Calculated properties

Formula & Method & Remark & Energy per atom to add monolayer 1 from the unstrained bulk metal (negative if it wets) [eV] & Energy per atom to add monolayer 2 from the unstrained bulk metal [eV] & Energy per atom to add monolayer 3 from the unstrained bulk metal [eV] & Change in surface energy from the first monolayer, against the bulk metal [J/m²] & Binding energy per atom of the first monolayer against free atoms (positive if bound) [eV] & Energy per atom to bury the first monolayer under the substrate's top layer [eV] \\
\hline
pseudomorphic Mo/Os(0001) & DFT-PBEsol & the same calculation in r2SCAN+rVV10 missed its lab check on wetting & 0.00 & 0.35 & 0.37 & -0.01 & 7.12 & -0.10 \\